splitting of the B(OH)2-OSi(OH)3 cluster (borosilicate glass model) at its B-O linkage by F⁻ in aqueous medium, 1 further explicit water, etchant at 1 mol/L, associative path
functional: r2SCAN-D4/SMD//B3LYP-D4
remark: this method missed its lab check; with so few waters the separated reactants lie too high, so the etchant seems too reactive
ΔG of the reactant complex vs. separated reactants (25 °C): -41.8 kJ mol⁻¹
Gibbs free energy change at 25 °C from the separated reactants to transition state 1 (B-F bond-forming step): -4.8 kJ mol⁻¹
ΔG of the adduct intermediate with respect to the separate reactants at 25 °C: -39.6 kJ mol⁻¹
ΔG_TS2 relative to the free reactants (B-O breaking, T = 25 °C): 33.7 kJ mol⁻¹
Gibbs free energy of the product complex relative to the separated reactants at 25 °C: -36.2 kJ mol⁻¹

Si–Si oxidation in Si(OH)3–SiH2F (Si cluster model) by CH3COOOH(aq), 3 further explicit waters, etchant at 1 mol/L, multistep oxidation
functional: r2SCAN-D4/SMD//B3LYP-D4
remark: this method missed its lab check
ΔG of the reactant complex vs. separated reactants (25 °C): 12.2 kJ mol⁻¹
relative Gibbs energy of the intermediate (bond unbroken, 25 °C, separated reactants = 0): 20.9 kJ mol⁻¹
G(TS2) − G(separated reactants) at 25 °C (TS2: Si–O formation, Si–Si and O–O cleavage): 25.7 kJ mol⁻¹
Gibbs free energy of the product complex relative to the separated reactants at 25 °C: -560.6 kJ mol⁻¹

cleavage of the Si–O bond by aqueous F⁻ in the Si(OH)2F-OSi(OH)3 cluster model of SiO2, 6 further explicit waters, etchant at 1 mol/L, associative path
functional: ωB97M-V/C-PCM//B3LYP-D4
remark: this method missed its lab check
ΔG of the reactant complex vs. separated reactants (25 °C): -17.6 kJ mol⁻¹
Gibbs free energy change at 25 °C from the separated reactants to transition state 1 (Si-F bond-forming step): 5.9 kJ mol⁻¹
ΔG of the adduct intermediate with respect to the separate reactants at 25 °C: -23.1 kJ mol⁻¹
ΔG_TS2 relative to the free reactants (Si-O breaking, T = 25 °C): 36.2 kJ mol⁻¹
Gibbs free energy of the product complex relative to the separated reactants at 25 °C: -4.0 kJ mol⁻¹

aqueous-phase oxidation by H2O2 of the Si-H bond in silicon modeled as a Si(SiH3)3-H cluster, 1 further explicit water, etchant at 1 mol/L, multistep oxidation
functional: DLPNO-CCSD(T)/CBS//B3LYP-D4 plus ωB97M-V/SMD solvation
remark: this method missed its lab check
ΔG of the reactant complex vs. separated reactants (25 °C): 30.8 kJ mol⁻¹
Gibbs free energy change at 25 °C from the separated reactants to transition state 1 (Si-O bond-forming step): 154.9 kJ mol⁻¹
ΔG of the adduct intermediate with respect to the separate reactants at 25 °C: 151.5 kJ mol⁻¹
relative free energy ΔG of transition state 2 (H–O formation with rupture of Si–H and O–O) at 25 °C with the separated reactants taken as zero: 165.5 kJ mol⁻¹
Gibbs free energy of the product complex relative to the separated reactants at 25 °C: -386.6 kJ mol⁻¹

NH3-assisted hydrolysis of the Si–Si bond in the silicon cluster model Si(SiH3)2(OH)-SiH3 in aqueous solution, 3 further explicit waters, etchant at 1 mol/L, direct path with no adduct
functional: r2SCAN-D4/SMD//B3LYP-D4
remark: this method missed its lab check
ΔG of the reactant complex vs. separated reactants (25 °C): 4.3 kJ mol⁻¹
ΔG‡ relative to separated reactants at 25 °C (TS1: Si–O forming, Si–Si breaking, H transfer): 56.6 kJ mol⁻¹
Gibbs free energy of the intermediate (bond cleaved, new group on the central atom) relative to the separated reactants at 25 °C: 38.6 kJ mol⁻¹
Gibbs free energy change from the isolated reactants to the second transition state (hydrogen transfer) at 25 °C: 29.6 kJ mol⁻¹
Gibbs free energy of the product complex relative to the separated reactants at 25 °C: -76.6 kJ mol⁻¹

the aqueous cleavage of the Nb-O bond of NbO(OH)2-ONbO(OH)2 (a cluster model of Nb2O5) by water, 3 further explicit waters, in pure water, hydrolysis
functional: PBE0-D3(BJ)/SMD//B3LYP-D4
remark: this method missed its lab check; includes the metal's uptake of water; the metal may hold too few waters; forms with a further bridge, which can be much lower, were left out
ΔG of the reactant complex vs. separated reactants (25 °C): -13.5 kJ mol⁻¹
Gibbs energy of the activated complex for niobium–oxygen bond rupture minus that of the isolated reactants at 25 °C: 20.0 kJ mol⁻¹
Gibbs free energy of the product complex relative to the separated reactants at 25 °C: 7.2 kJ mol⁻¹

aqueous cleavage of the Si-O bond of Si(C(CH3)3)(OH)2-OSiH3 (a cluster model of a low-k film or a silane's monolayer) by acid hydrolysis with H3O⁺, 3 further explicit waters, etchant at 1 mol/L, associative path
functional: PBE0-D3(BJ)/SMD//B3LYP-D4
remark: this method missed its lab check; probably too high, as the hydronium must stay beside the bond
ΔG of the reactant complex vs. separated reactants (25 °C): 22.3 kJ mol⁻¹
ΔG_TS1 vs. isolated reactants (Si–O bond making plus 2 H transfers, T = 25 °C): 105.2 kJ mol⁻¹
ΔG of the adduct intermediate with respect to the separate reactants at 25 °C: 105.1 kJ mol⁻¹
Gibbs free energy of the product complex relative to the separated reactants at 25 °C: 42.4 kJ mol⁻¹

hydrolytic Si-O bond cleavage in Si(SiH3)3-OH, representing silicon, by water in water, 3 further explicit waters, in pure water, associative path
functional: ωB97M-V/C-PCM//B3LYP-D4
remark: this method missed its lab check
ΔG of the reactant complex vs. separated reactants (25 °C): 14.2 kJ mol⁻¹
ΔG_TS1 referenced to the separate reactants (Si–O bond making and H transfer, T = 25 °C): 107.9 kJ mol⁻¹
ΔG of the adduct intermediate with respect to the separate reactants at 25 °C: 105.2 kJ mol⁻¹
Gibbs free energy of TS2 (Si–O bond cleavage with 2 H transfers) relative to the separated reactants at 25 °C: 104.6 kJ mol⁻¹
Gibbs free energy of the product complex relative to the separated reactants at 25 °C: 15.3 kJ mol⁻¹

oxidation of the Si–Ge bond in the SiGe cluster model Si(GeH3)(OH)2-GeH3 by HO2⁻ in water, 6 further explicit waters, etchant at 1 mol/L, multistep oxidation
functional: ωB97M-V/C-PCM//B3LYP-D4
remark: this method missed its lab check
ΔG of the reactant complex vs. separated reactants (25 °C): -19.1 kJ mol⁻¹
Gibbs free energy change at 25 °C from the separated reactants to transition state 1 (Si-O bond-forming step): 11.0 kJ mol⁻¹
ΔG of the adduct intermediate with respect to the separate reactants at 25 °C: -14.5 kJ mol⁻¹
relative free energy ΔG of transition state 2 (H transfer accompanying Ge–O formation and rupture of Si–Ge and O–O) at 25 °C with the separated reactants taken as zero: 5.3 kJ mol⁻¹
Gibbs free energy of the product complex relative to the separated reactants at 25 °C: -474.1 kJ mol⁻¹

the aqueous cleavage of the Si-O bond of Si(OH)F2-OH by H2PO4⁻, 3 further explicit waters, etchant at 1 mol/L, associative path
functional: PBE0-D3(BJ)/SMD//B3LYP-D4
remark: this method missed its lab check
ΔG of the reactant complex vs. separated reactants (25 °C): -18.8 kJ mol⁻¹
Gibbs free energy change at 25 °C from the separated reactants to transition state 1 (Si-O bond-forming step): 7.4 kJ mol⁻¹
relative Gibbs energy of intermediate 1 (adduct, 25 °C, separated reactants = 0): -7.5 kJ mol⁻¹
Gibbs free energy change from the isolated reactants to the second transition state (hydrogen transfer) at 25 °C: 17.6 kJ mol⁻¹
ΔG of the second intermediate vs. separated reactants (adduct, 25 °C): 18.8 kJ mol⁻¹
ΔG‡ for Si-O bond cleavage via TS3 measured from the separated reactants at 25 °C: 27.6 kJ mol⁻¹

hydrolysis of the Ga–As bond in the GaAs cluster model Ga(OH)2(H2O)-AsH2 by H2O in aqueous solution, 3 further explicit waters, in pure water, hydrolysis
functional: LC-ωPBE-D3(BJ)/SMD//B3LYP-D4
remark: this method missed its lab check; includes the metal's uptake of water; the metal may hold too few waters
ΔG of the reactant complex vs. separated reactants (25 °C): -0.3 kJ mol⁻¹
Gibbs free energy of the product complex relative to the separated reactants at 25 °C: 2.0 kJ mol⁻¹

aqueous-phase scission of the silicon–oxygen bond in Si(OH)2F-OSi(OH)3 (a molecular model for SiO2) by H3PO4, 4 further explicit waters, etchant at 1 mol/L, associative path
functional: PBE0-D3(BJ)/SMD//B3LYP-D4
remark: this method missed its lab check
ΔG of the reactant complex vs. separated reactants (25 °C): -0.8 kJ mol⁻¹
ΔG_TS1 referenced to the separate reactants (Si–O bond making and H transfer, T = 25 °C): 28.8 kJ mol⁻¹
relative Gibbs energy of intermediate 1 (adduct, 25 °C, separated reactants = 0): 19.1 kJ mol⁻¹
Gibbs free energy change from the isolated reactants to the second transition state (hydrogen transfer) at 25 °C: 51.2 kJ mol⁻¹
ΔG of the second intermediate vs. separated reactants (adduct, 25 °C): 54.0 kJ mol⁻¹
ΔG‡ for Si-O bond cleavage via TS3 measured from the separated reactants at 25 °C: 55.3 kJ mol⁻¹